DFT results

At the transition-state theory on optB88-vdW//r2SCAN+rVV10 level, the reaction OH* + nPrCOOH → C4H7O2* + H2O (nPrCOOH = butanoic acid) on methylated a-SiO2 representing SiOCH, with surface densities of 2.8 nm⁻² for Si-CH3 and 1.4 nm⁻² for OH (1.45 nm² slab cell, gas phase at 10 Pa) (remark: r2SCAN+rVV10 missed its lab check on sticking probabilities; one patch of a glass that a learned potential made; the slab may have a lower form) shows a log10 of the net rate per site in s⁻¹ at 150 °C, ignoring competing reactions of 1.4, a log10 of the net rate per site in s⁻¹ at 250 °C, ignoring competing reactions of 0.8, a log10 of the net rate per site in s⁻¹ at 350 °C, ignoring competing reactions of 0.4 and a log10 of the net rate per site in s⁻¹ at 450 °C, ignoring competing reactions of 0.2.
At the transition-state theory on ωB97M-V//r2SCAN+rVV10 level, the reaction [C2H3O2]* + HfCp(NMe2)3 → NMe2* + [C2H3O2]Hf(C5H5)(NMe2)2 (HfCp(NMe2)3 = (cyclopentadienyl)tris(dimethylamido)hafnium) at a full inhibitor layer of acetic acid (bound by AcOH + NH2* → C2H3O2* + NH3; 4.3 per nm²), less one molecule per cell, on a-Si3N4 surface bearing 4.3 NH2 groups and 4.3 NH groups per nm² (1.16 nm² slab cell, gas phase at 10 Pa) (remark: not checked against measurements; from a constrained structure, not a true saddle; its edge-sharing tetrahedra may be unusually reactive; one patch of a glass that a learned potential made; the separated products may be too high; the slab has a lower form; with estimated vibrations) shows a log10 of the net rate per site in s⁻¹ at 150 °C, ignoring competing reactions of -11.5, a log10 of the net rate per site in s⁻¹ at 250 °C, ignoring competing reactions of -10.3 and a log10 of the net rate per site in s⁻¹ at 350 °C, ignoring competing reactions of -9.4.
At the transition-state theory on r2SCAN+rVV10 level, the reaction [C5HF6O2]* + Ru(EtCp)2 → EtCp* + [C5HF6O2]Ru(EtCp)* (Ru(EtCp)2 = bis(ethylcyclopentadienyl)ruthenium) at a full inhibitor layer of hexafluoroacetylacetone (enol) (bound by Hhfac → C5HO2F6* + ½ H2; 2.5 per nm²) on clean Ru(0001) (1.57 nm² slab cell, gas phase at 10 Pa) (remark: not checked against measurements; from a constrained structure, not a true saddle; the final products' energy is unknown; with estimated vibrations) shows a log10 of the net rate per site in s⁻¹ at 150 °C, ignoring competing reactions of -67.0, a log10 of the net rate per site in s⁻¹ at 250 °C, ignoring competing reactions of -54.5 and a log10 of the net rate per site in s⁻¹ at 350 °C, ignoring competing reactions of -46.0.
According to transition-state theory on r2SCAN+rVV10, the reaction [S]* + HfCp(NMe2)3 → NMe2* + [S]Hf(C5H5)(NMe2)2* (HfCp(NMe2)3 = (cyclopentadienyl)tris(dimethylamido)hafnium) at a full inhibitor layer of benzenethiol (bound by PhSH → C6H5* + S* + ½ H2; 2.0 per nm²) on bare W(110) (1.48 nm² cell, gas at 10 Pa) (remark: not checked against measurements; from a constrained structure, not a true saddle; the product can fall back, so it assumes a further step that takes 1 s; with estimated vibrations) has a log10 of the net rate per site in s⁻¹ at 150 °C, ignoring competing reactions of -18.6, a log10 of the net rate per site in s⁻¹ at 250 °C, ignoring competing reactions of -17.1 and a log10 of the net rate per site in s⁻¹ at 350 °C, ignoring competing reactions of -17.4.
According to transition-state theory on r2SCAN+rVV10, the reaction O-[C4H12NSi]* + MoCp2H2 → O-MoH(C5H5)2* + [C4H12NSi]H (MoCp2H2 = bis(cyclopentadienyl)dihydridomolybdenum) at a full inhibitor layer of bis(dimethylamino)dimethylsilane (bound by SiMe2(NMe2)2 + H* → SiC4H12N* + C2H7N; 1.8 per nm²), less one molecule per cell, on amorphous Al2O3 with 7.2×10¹⁴ OH/cm² (1.11 nm² slab cell, gas phase at 10 Pa) (remark: not checked against measurements; from a constrained structure, not a true saddle; one patch of a glass that a learned potential made; the slab has a lower form; with estimated vibrations) has a log10 of the net rate per site in s⁻¹ at 150 °C, ignoring competing reactions of -26.7, a log10 of the net rate per site in s⁻¹ at 250 °C, ignoring competing reactions of -21.9 and a log10 of the net rate per site in s⁻¹ at 350 °C, ignoring competing reactions of -18.6.